With r²SCAN, we obtain for a neutral Al_As center (site 5 of 5) in Al2In4PAs5 in P3m1 (36-atom cell) a mean outward shift of the defect site's first shell of neighbours of 0.034 Å and a largest shift of a host atom of 0.193 Å.
With r²SCAN, we obtain for a neutral V_Zn center (4-fold site) in Al4Zn3La2Mg in P-4m2 (30-atom cell) a mean outward shift of the defect site's first shell of neighbours of 0.026 Å and a largest shift of a host atom of 0.044 Å.
With r²SCAN, we obtain for a neutral I_Te center in K2TeBr4I2 in C2/m (36-atom cell) a mean outward shift of the defect site's first shell of neighbours of 0.101 Å and a largest shift of a host atom of 0.367 Å.
Calculations on a neutral V_Ga center in Al3GaPSb3 in R3m (32-atom cell) with r²SCAN yield a mean outward shift of the defect site's first shell of neighbours of -0.034 Å and a largest shift of a host atom of 0.448 Å.
Calculations on a neutral Pt_Zn center (site 1 of 5) in Zn7PtSr2 in P-4m2 (30-atom cell) with r²SCAN yield a mean outward shift of the defect site's first shell of neighbours of -0.005 Å and a largest shift of a host atom of 0.230 Å.
Calculations on a neutral V_Sr center (8-fold site) in SnGa2Sr5 in Fmmm (32-atom cell) with r²SCAN yield a mean outward shift of the defect site's first shell of neighbours of -0.135 Å and a largest shift of a host atom of 0.723 Å.
With r²SCAN, we obtain for a neutral Cu_S center (6-fold site) in CuNb2CS2 in P3m1 (24-atom cell) a mean outward shift of the defect site's first shell of neighbours of 0.099 Å and a largest shift of a host atom of 0.177 Å.
Calculations on a neutral Zn vacancy in ScZnIn2 in Cmcm (32-atom cell) with r²SCAN yield a mean outward shift of the defect site's first shell of neighbours of -0.021 Å and a largest shift of a host atom of 0.080 Å.
Calculations on a neutral V_Sb center in CoZr3Hf3Sb2 in P-62m (27-atom cell) with r²SCAN yield a mean outward shift of the defect site's first shell of neighbours of -0.018 Å and a largest shift of a host atom of 0.090 Å.
Calculations on a neutral In_P center (site 3 of 3) in AlIn5N3P3 in P3m1 (36-atom cell) with r²SCAN yield a mean outward shift of the defect site's first shell of neighbours of 0.267 Å and a largest shift of a host atom of 0.281 Å.
Calculations on a neutral V_P center (site 6 of 6) in GaB2P3 in P3m1 (48-atom cell) with r²SCAN yield a mean outward shift of the defect site's first shell of neighbours of 0.695 Å and a largest shift of a host atom of 0.820 Å.
Calculations on a neutral W_Y center in WYN3 in R3c (40-atom cell) with r²SCAN yield a mean outward shift of the defect site's first shell of neighbours of -0.228 Å and a largest shift of a host atom of 0.515 Å.
Calculations on a neutral V_O center (site 2 of 2) in Fe2EuBaO5 in P4/mmm (36-atom cell) with PBEsol (remark: not the ground state) yield a mean outward shift of the defect site's first shell of neighbours of 0.047 Å and a largest shift of a host atom of 0.103 Å.
Calculations on a neutral V_Cd center (site 3 of 4) in Cd2SSe in Cm (32-atom cell) with r²SCAN yield a mean outward shift of the defect site's first shell of neighbours of -0.121 Å and a largest shift of a host atom of 0.280 Å.
Calculations on a neutral Ti_Sb center (next to 6 Ti) in Ti3ZrSb2P2 in P3m1 (32-atom cell) with r²SCAN yield a mean outward shift of the defect site's first shell of neighbours of 0.028 Å and a largest shift of a host atom of 0.036 Å.
Calculations on a neutral Ag-on-Pd antisite (6-fold site) in AgPd2AuO4 in P2/m (24-atom cell) with r²SCAN yield a mean outward shift of the defect site's first shell of neighbours of 0.138 Å and a largest shift of a host atom of 0.213 Å.
With r²SCAN, we obtain for a neutral V_Ga center (next to 1 Fe, 9 Ga and 1 Mn) in Ga12FeMn in Amm2 (28-atom cell) (remark: doubtful: a label or description may not fit the structure that was computed) a mean outward shift of the defect site's first shell of neighbours of -0.262 Å.
Calculations on a neutral V_Ti center in Al16Ru7Ti6 in Fm-3m (29-atom cell) with r²SCAN yield a mean outward shift of the defect site's first shell of neighbours of -0.137 Å and a largest shift of a host atom of 0.422 Å.
With r²SCAN, we obtain for a neutral Ti_Nb center (site 2 of 5) in AlNb14Ti in P4/mmm (32-atom cell) a mean outward shift of the defect site's first shell of neighbours of 0.010 Å and a largest shift of a host atom of 0.051 Å.
With r²SCAN, we obtain for a neutral V_Cu center (site 7 of 7) in SnAlCu14 in Amm2 (48-atom cell) a mean outward shift of the defect site's first shell of neighbours of -0.024 Å and a largest shift of a host atom of 0.285 Å.
Calculations on a neutral V_W center (6-fold site) in AlWNb2C2 in P3m1 (48-atom cell) with r²SCAN yield a mean outward shift of the defect site's first shell of neighbours of 0.014 Å and a largest shift of a host atom of 0.068 Å.
With r²SCAN, we obtain for a neutral V_Pd center (site 1 of 3) in InPd5Sc6 in C2/m (24-atom cell) a mean outward shift of the defect site's first shell of neighbours of -0.027 Å and a largest shift of a host atom of 0.060 Å.
With r²SCAN, we obtain for a neutral V_Cl center (site 1 of 2) in NiCs2Cl5 in I4mm (32-atom cell) a mean outward shift of the defect site's first shell of neighbours of 0.121 Å and a largest shift of a host atom of 0.151 Å.
With r²SCAN, we obtain for a neutral V_In center (site 5 of 6) in Ga2In6P3As5 in P1 (32-atom cell) a mean outward shift of the defect site's first shell of neighbours of -0.238 Å and a largest shift of a host atom of 0.278 Å.